First-principles data

formula; symmetry; system; theory; remark; result
β-Ga2O3; C2/m; S on O's site next to Zn on Ga's site, charge +3, on the Ga site with 6 O at 1.94 to 2.08 Å and the O site with 4 Ga at 1.87 to 2.07 Å, atom: S with 2 O at 1.59 Å, 1 Zn at 2.31 Å and 1 Ga at 2.45 Å, part of the defect; r2SCAN; -; Bader charge of S (ground state) 1.25 e
m-hafnium oxide; -; S-Sc pair (S_O–Sc_Hf), charge -1, on the O site with 3 Hf at 2.04 to 2.14 Å, atom: S with 1 Sc at 2.35 Å, 4 Hf at 2.37 to 3.15 Å and 8 O at 2.72 to 3.03 Å, part of the defect; r2SCAN; -; Bader charge of S (ground state) -1.13 e
vanadium disilicide; P6_222; one S atom captured by the V monovacancy, 6 Si and 1 V around the sulfur atom; r2SCAN; -; "Bader charge of S -1.50 e; Bader volume of S 16.5 Å³"
2H-MoS2; P63/mmc; Ti on Mo's site next to a vacancy of S, 2H polytype, at the measured lattice, charge 0, atom: S with 2 Mo at 2.31 to 2.32 Å and 1 Ti at 2.32 Å, 2.3 Å from the defect; r2SCAN; the ground state's spin is unsure; Bader charge of S (ground state) -0.80 e
B4 zinc oxide; -; Na-S pair (Na_Zn–S_O), charge +1, atom: S with 1 O at 1.73 Å, 2 Zn at 2.29 Å and 1 Na at 2.68 Å, part of the defect; r2SCAN; -; Bader charge of S (ground state) -0.11 e
dititanium nitride; P4_2/mnm; S_i diffusion, kick-out ground state S_N, highest-energy saddle point along [001], nearest neighbours of S: 8 Ti, 4 N; r2SCAN; -; "Bader charge of S -1.39 e; Bader volume of S 16.9 Å³"
one additional S atom incorporated in an amorphous Ti37Al27C36 matrix; -; in one cell, at the highest saddle of the easiest endless path, with nearby atoms Al 2.24, Al 2.25, Al 2.35, Ti 3.14, Ti 3.14, Ti 3.28 Å away; r2SCAN; a learned potential made the glass; "Bader charge of S -1.73 e; rough partial volume of S 12.3 Å³; largest displacement of a host atom (one of Al) 1.26 Å"
an extra S atom in amorphous W2N; -; in one cell, at the most stable site, with nearby atoms W 2.35, W 2.37, W 2.47, W 2.49, W 2.53, N 2.62, N 2.66 Å away; r2SCAN; "a most stable site has a host atom moved to another place, and a lower one may have been missed; a learned potential made the glass"; "Bader charge of S -0.93 e; rough partial volume of S 7.6 Å³; largest displacement of a host atom (one of N) 3.33 Å"
ruthenium dioxide; P4_2/mnm; one S atom captured by the Ru monovacancy, S adjacent to 3 O; r2SCAN; run without spin, though r2SCAN would give the crystal moments; "Bader charge of S 2.47 e; Bader volume of S 8.0 Å³"
clean monoclinic ZrO2(001) slab; -; "S atom (in C2H5S; bonded to C, and to 2 Zr of the surface) of reacted EtSH (split into C2H5S (on Zr) and H (on O)), surface concentration Γ = 0.93 nm⁻²"; r2SCAN on r2SCAN+rVV10 geometries; "the surface is metastable, as it has a lower form; other products may be lower"; "Bader charge of S (ground state) -0.64 e; Bader charge of S (with the core hole, counting its charge) -0.38 e; adsorbate's gain of Bader electrons with the core hole (which overstates the charge transfer) 0.34"
zincblende zinc sulfide; F-43m; Na-vacancy pair (Na_Zn–V_Zn), in the q = -1 charge state; r2SCAN; -; "Bader charge of S (one atom 2.2 Å from the defect's centre) -0.55 e; Bader charge of S (mean over 4 atoms 2.9 Å from the defect's centre) -0.97 e; Bader charge of Zn (mean over 2 atoms 3.3 Å from the defect's centre) 0.90 e; Bader charge of S (one atom 3.6 Å from the defect's centre) -0.47 e; Bader charge of S (one atom 3.8 Å from the defect's centre) -0.96 e; Bader charge of S (one atom 3.9 Å from the defect's centre) -0.92 e"